Simulation summary

alpha-aluminum(III) oxide, Mn_Al defect, net spin moment: 3 μB for charge +1, 4 μB for charge 0
functional: HSE06 + one-dimensional multiphonon theory
remark: the carrier changes its orbital on the way; depends on where the coupling is taken; such values missed their lab check badly, and real capture can be far faster
direct multiphonon-emission cross section for valence-band hole capture at 300 K, q = 0: 2.9e-20 cm²
direct multiphonon-emission cross section for valence-band hole capture at 150 K, q = 0: 2.6e-20 cm²
direct multiphonon-emission cross section for valence-band hole capture at 450 K, q = 0: 4.9e-20 cm²
hole trapping coefficient at 300 K via direct multiphonon emission, trap charge state 0 prior to capture: 2.3e-13 cm³/s
local Arrhenius activation energy of the cross-section for capturing a hole at charge 0, near 300 K: 0.02 eV

Ge(100)-(2×1), with one OH and one H on each dimer, and every OH on the same side of the row, etch step (*Ge)2(*GeH)Ge(OH) + HF(g) → (*Ge)(*GeH)GeF(OH) + *GeH (HF breaking the Ge-Ge back bond), at the Ge that starts bonded to O at 1.80, Ge at 2.44, Ge at 2.45 and Ge at 2.52 Å, whose 2.44 Å bond breaks, 1.28 nm² cell
functional: r2SCAN+rVV10
ΔE_ZPE, adsorbed reactant to TS: -0.09 eV
ZPE(TS) − ZPE(separated reactants): 0.00 eV
zero-point energy correction to the adsorption energy prior to reaction: 0.09 eV
zero-point term in the energy of reaction, referenced to the separated reactants: 0.02 eV

aqueous cleavage of the Si-O bond of Si(NH2)2(OH)-OSiH3 (a cluster model of silicon oxynitride) by HO2⁻ (keeping its O-O bond), 3 additional explicit water molecules, 1 M etchant, associative pathway, not the lowest path found
functional: r2SCAN-D4/SMD//B3LYP-D4
remark: this method missed its lab check
Gibbs free energy barrier at 25 °C (largest rise from the reactants or any preceding minimum): 66.7 kJ mol⁻¹

N interstitial near the SiO2/Si3N4 interface, in a-Si3N4, 1.3 Å from interface 1, bonded to 1 N + 1 Si for q = +1 and 1 N + 2 Si for q = -1
functional: r2SCAN
remark: one site in one model; shallow levels aren't counted
thermodynamically stable charge state with EF at the valence band maximum of amorphous Si3N4: 1 e
stable charge state with the Fermi level at the conduction band minimum of a-Si3N4: -1 e